pair of cubic L1_2 Al3Sc(111) leads joined through 3.5 × 10¹⁴ atoms cm⁻² of oxygen, lower layer first, close-packed directions parallel, aligned electrodes | PBEsol + Landauer transport (remark: the same calculation in r2SCAN missed its lab check on sharp joins of pure metals; an idealized interface) | RA 1.17 fΩ m² | average probability of electron reflection 38.8 % | Landauer conductance divided by cross-sectional area 0.3315 ×10¹⁵ S/m²
AlSb [F-43m], interstitial Ti | r2SCAN+rVV10 with HSE06 band edges (remark: a lower state may be missing; spin-orbit coupling matters here, and is left out; less sure for a partly filled d or f shell; a charge may not be stable) | trap level Et − Ev (2+/+) 0.23 eV | trap depth Ec − Et (2+/+) 1.53 eV
WC [No. 187], neutral carbon vacancy defect (VC), referenced to elemental C | PBEsol on rescaled r2SCAN geometries (remark: not checked against measurements) | E_form 2.6 eV
gaseous InMe(dmp), name: (3-dimethylaminopropyl)(methyl)indium | binary-encounter-Bethe (BEB) theory on Hartree-Fock orbitals with an ωB97M-V threshold (remark: not checked against measurements) | kiz (Maxwellian, Te = 2 eV) 1.8e-15 m³/s | kiz (Maxwellian, Te = 3 eV) 8.2e-15 m³/s | kiz (Maxwellian, Te = 5 eV) 3.8e-14 m³/s | kiz (Maxwellian, Te = 10 eV) 1.7e-13 m³/s